According to PBE, orthorhombic Ca₂CdGe (space group Fmmm, #69) (+1% axial strain in the [001] direction) has a V/N of 26 Å³ per atom.

At the PBEsol level, monoclinic silver plumbite (Ag₂PbO₂) (space group C2/c, #15) (-4.5% (001) biaxial strain) shows a computed smallest direct gap of 1.368 eV.